Computed values

[HSE06 hybrid DFT] monoclinic HfO2 (P2_1/c, monoclinic), Hf-site Tc, charge +1, spin 1, about C1 symmetry, nucleus: O with 1 Tc at 1.97 Å and 2 Hf at 2.11 to 2.15 Å, 1.97 Å from the atom with the most spin: isotropic ¹⁷O hyperfine coupling a = -2.22 MHz, axial ¹⁷O hyperfine coupling b (A∥ = a + 2b) = -6.61 MHz, quadrupole coupling eQVzz/h of ¹⁷O = -5.03 MHz, field-gradient asymmetry η = 0.13, net spin on the atom (in its Voronoi cell) = 0.111 electrons, net s spin on the atom (in its PAW sphere) = 0.001 electrons
[r2SCAN on HSE06 geometries] α-Al2O3, Hf–Hf complex (Hf_Al–Hf_Al), charge 0, spin 1, about Ci symmetry, nucleus: O with 2 Al at 1.77 to 1.86 Å and 2 Hf at 2.07 to 2.11 Å, 2.07 Å from the atom with the most spin, mean of 2 alike (remark: the ground state is unsure; in a test radical the isotropic part was over 25% off the all-electron value): isotropic ¹⁷O hyperfine coupling a = -2.69 MHz, axial ¹⁷O hyperfine coupling b (A∥ = a + 2b) = 2.31 MHz